Computed values

Crystal, Space group, System, Functional, Energy relative to the unstrained cell [meV/atom], "Uniaxial stress, positive in tension [GPa]"
trigonal MoNbN2, P-3m1, -1% strain applied along the [0001] axis, PET-OMat-S (machine-learned potential), 1.804, -5.492